Simulation summary

r2SCAN predicts that SnGa3Rh4La2 in P-4m2 has an E_f of -0.86 eV/atom.
r2SCAN gives Pb2KRbF6 in Amm2 an E_f of -2.67 eV/atom.
r2SCAN predicts that GdClF2 in Cmcm has an E_f of -3.81 eV/atom.
r2SCAN+U gives VNbSr4O8 in Cmmm an E_f of -3.15 eV/atom.
r2SCAN+rVV10 predicts that OsAgLi2Cl8 in P-1 has an E_f of -1.14 eV/atom.
r2SCAN gives In2Au3Li3 in R3m an E_f of -0.49 eV/atom.
r2SCAN+rVV10 predicts that Au2PuCl6 in C2/c has an E_f of -1.26 eV/atom.
r2SCAN+rVV10 predicts that CaSr2Se3 in P-3m1 has an E_f of -2.36 eV/atom.
r2SCAN gives PtZrLi in Cmcm an E_f of -0.81 eV/atom.
r2SCAN predicts that Ti5Ge2Bi in I4/mcm has an E_f of -0.54 eV/atom.
r2SCAN gives IrCoY2B2N2 in P-4m2 an E_f of -1.25 eV/atom.
r2SCAN+U predicts that NiLu2GeO6 in R-3 has an E_f of -2.75 eV/atom.
r2SCAN gives SnCu2Ca2 in Immm an E_f of -0.39 eV/atom.
r2SCAN+U predicts that Mn6O5F7 in P1 has an E_f of -2.44 eV/atom.
r2SCAN gives hexagonal MnTe an E_f of -0.56 eV/atom. As measured, it has a formation enthalpy of -26.2 kcal/mol, or -0.568 eV/atom (298 K, vaporisation measurements).
r2SCAN gives Cs2NbO4H in Cmc21 an E_f of -2.21 eV/atom.